{"compound": "(101)-oriented alpha-cristobalite SiO2 with 4.9 Q3 Si-OH surface sites per nm²", "system": "band of the O-H stretch of hydrogen-bonded OH bonded to Si (2 modes per cell) at the reacting site before the step Hf-O-H* + TiCl4 → Hf-O-TiCl3* + HCl (earlier: HfCl4 binds at O-H and loses Cl as HCl, then H2O replaces the grafted group's Cl with OH, releasing HCl (three times)), 1.6 nm² supercell", "method": "GGA-PBEsol", "remark": "not checked against measurements; rough, from few k-points", "infrared intensity per cell, sum of the two in-plane polarizations [km/mol]": 3500}
{"compound": "gaseous MoCpMe", "system": "name: (cyclopentadienyl)(methyl)molybdenum", "method": "binary-encounter-Bethe (BEB) theory on G0W0 levels//ωB97X-D3(BJ)", "remark": "not checked against measurements", "electron-impact TICS at 8 eV [Å²]": 0.691, "electron-impact TICS at 10 eV [Å²]": 1.94, "electron-impact TICS at 12 eV [Å²]": 3.68, "electron-impact TICS at 15 eV [Å²]": 6.58, "electron-impact TICS at 20 eV [Å²]": 11.4, "electron-impact TICS at 30 eV [Å²]": 17.9}